PBE0-D3(BJ) run on gas-phase reaction [GaMe2(OH)]2 → 2 GaMe2(OH) (remark: not checked against measurements) finished: dissociation enthalpy at 298 K = 171.5 kJ/mol, reaction entropy at 298 K and 1 bar = 210 J/(mol K)
r²SCAN-D4//PBE0-D3(BJ) run on the gas-phase reaction [Sr(NH2)2]2 → 2 Sr(NH2)2 (remark: not checked against measurements) finished: dissociation enthalpy at 298 K = 277.1 kJ/mol
ωB97M-V//PBE0-D3(BJ) run on gas-phase reaction [ZnCl(SMe)]2 → 2 ZnCl(SMe) (remark: not checked against measurements) finished: dissociation enthalpy at 298 K = 126.6 kJ/mol, ΔG_rxn at 298 K and 1 bar = 73 kJ/mol, ΔG_rxn at 500 K and 1 bar = 34 kJ/mol, ΔG_rxn at 700 K and 1 bar = -5 kJ/mol
r²SCAN-D4//PBE0-D3(BJ) run on gas-phase reaction [Sc(tBu)3]2 → 2 Sc(tBu)3 (remark: not checked against measurements; the functionals disagree widely; a species has a lower, rearranged form) finished: dissociation enthalpy at 298 K = 85.7 kJ/mol
ωB97M-V//PBE0-D3(BJ) run on the gas-phase reaction [PbBr2]2 → 2 PbBr2 (remark: not checked against measurements) finished: dissociation enthalpy at 298 K = 121.2 kJ/mol, ΔG_rxn at 298 K and 1 bar = 68 kJ/mol, ΔG_rxn at 500 K and 1 bar = 29 kJ/mol, ΔG_rxn at 700 K and 1 bar = -11 kJ/mol
CCSD(T)//PBE0-D3(BJ) run on gas-phase reaction [AlH2I]2 → 2 AlH2I (remark: not checked against measurements) finished: dissociation enthalpy at 298 K = 124.3 kJ/mol
ωB97M(2)//PBE0-D3(BJ) run on gas-phase reaction [LuMe3]2 → 2 LuMe3 (remark: not checked against measurements) finished: dissociation enthalpy at 298 K = 231.1 kJ/mol
r²SCAN+rVV10//PBE0-D3(BJ) run on the gas-phase reaction Mo2I8 → 2 MoI4 (remark: not checked against measurements; a ground state's spin is unsure) finished: enthalpy of dissociation at 298 K = 35.3 kJ/mol
PBE0-D3(BJ) run on the gas-phase reaction [B(OiPr)3]2 → 2 B(OiPr)3 (remark: not checked against measurements; the dimer is a loose pair) finished: dissociation enthalpy at 298 K = 29.0 kJ/mol, reaction entropy at 298 K and 1 bar = 193 J/(mol K)
ωB97M-V//PBE0-D3(BJ) run on gas-phase reaction [Li(OEt)]2 → 2 Li(OEt) (remark: not checked against measurements) finished: dissociation enthalpy at 298 K = 236.2 kJ/mol, ΔG_rxn at 298 K and 1 bar = 186 kJ/mol, ΔG_rxn at 500 K and 1 bar = 149 kJ/mol, ΔG_rxn at 700 K and 1 bar = 112 kJ/mol
ωB97M-V//PBE0-D3(BJ) run on gas-phase reaction [Sb(OSiMe3)3]2 → 2 Sb(OSiMe3)3 (remark: not checked against measurements; the dimer is a loose pair) finished: dissociation enthalpy at 298 K = 70.9 kJ/mol, ΔG_rxn at 298 K and 1 bar = -1 kJ/mol, ΔG_rxn at 500 K and 1 bar = -53 kJ/mol, ΔG_rxn at 700 K and 1 bar = -103 kJ/mol
PBE0-D3(BJ) run on gas-phase reaction [Ag(iPr-fmd)]2 → 2 Ag(iPr-fmd), iPr-fmd: N,N'-diisopropylformamidinato (remark: not checked against measurements) finished: dissociation enthalpy at 298 K = 355.1 kJ/mol, reaction entropy at 298 K and 1 bar = 226 J/(mol K)